Simulation summary

Within PET-OMAD-S (machine-learned potential), Co2N in Pnnm (+2.4% biaxial strain in the (001) plane) is found to have a strain energy per atom of 11.86 meV atom⁻¹ and an average in-plane normal stress (+ tensile, − compressive) of 8.835 GPa.

Within PBEsol, InGaO3 in R3c (+1.5% biaxial strain in the (0001) plane) is found to have a strain energy per atom of 5.910 meV atom⁻¹ and an average in-plane normal stress (+ tensile, − compressive) of 5.642 GPa.

Be6S5O in P31m (-0.8% biaxial strain in the (0001) plane) was studied in PET-MAD-S 1.6 (machine-learned potential), where its strain energy per atom equals 1.338 meV atom⁻¹ and its average in-plane normal stress (+ tensile, − compressive) equals -2.128 GPa.

Within r2SCAN, CdHgSe2 in Cm (-0.75% biaxial strain in the (001) plane) is found to have a strain energy per atom of 0.591 meV atom⁻¹ and an average in-plane normal stress (+ tensile, − compressive) of -0.434 GPa.

HfZrO4 in Pmmn (+2.25% shear strain between [010] and [100]) was studied in r2SCAN, where its strain energy per atom equals 3.140 meV atom⁻¹ and its shear stress component equals 3.992 GPa.

Within rev-vdW-DF2, CsRbBi2S4 in C2 (+3.6% shear strain between [100] and [010]) is found to have a strain energy per atom of 1.218 meV atom⁻¹ and a shear stress component of 0.313 GPa.

MgBeGe2P4 in I-4 (+1% biaxial strain in the (110) plane) was studied in PBEsol, where its strain energy per atom equals 1.923 meV atom⁻¹ and its average in-plane normal stress (+ tensile, − compressive) equals 1.567 GPa.

Within GFN1-xTB (tight binding), Al3GaP2As2 in Amm2 (-1.6% uniaxial strain along [100]) is found to have a strain energy per atom of 1.692 meV atom⁻¹ and a tension-positive uniaxial stress of -1.582 GPa.